First-principles data

We ran r²SCAN+rVV10 on NdTeCl [P4/nmm] (at 300 kelvin) and found that its frequency below which heat is carried (50%) is 69 cm-1 and its frequency below which heat is carried (90%) is 189 cm-1.
We ran r2SCAN on CrVO4-type TlPO₄ (at 600 kelvin) and found that its frequency below which heat is carried (50%) is 57 cm-1 and its frequency below which heat is carried (90%) is 240 cm-1.
When InGeS₃ [C2/m] (at 300 kelvin) is calculated with r²SCAN+rVV10, the frequency below which heat is carried (50%) is 52 cm-1 and the frequency below which heat is carried (90%) is 159 cm-1.
When GaMgAgSe₃ [Cm] (at 300 kelvin) is calculated with r²SCAN+rVV10, the frequency below which heat is carried (50%) is 29 cm-1 and the frequency below which heat is carried (90%) is 100 cm-1.